Calculated properties

compound, symmetry, case, functional, average volume per atom [Å3/atom]
hexagonal ordered FeS0.5Se0.5, P-6m2, at 4 gigapascals, r²SCAN+SOC, 12.9
monoclinic ordered Sn0.1Si0.4Ge0.5, Cm, +1.5% uniaxial strain parallel to [010], DFT (PBEsol), 22.7
monoclinic Zr3SiGe2O12, P2, -, DFT (PBE), 20.0
hexagonal niobium tungsten molybdenum selenide (NbWMo2Se8), P-6m2, -0.75% uniaxial strain parallel to [1-100], rev-vdW-DF2, 20.8
hexagonal tungsten rhenium sulfide (WReS4), P-6m2, -, PBE+D3(BJ), 17.2
tetragonal MoGeSi, I4mm, -, DFT (PBEsol), 14.4
trigonal hafnium tungsten molybdenum nitride (HfW3Mo2N6), P-3m1, "biaxial ε_∥ = -1%, (0001) plane", DFT (PBEsol), 10.0
monoclinic ordered Ga1.5Al0.5O3, Cm, +2% uniaxial strain parallel to [010], GFN1-xTB (tight binding), 11.2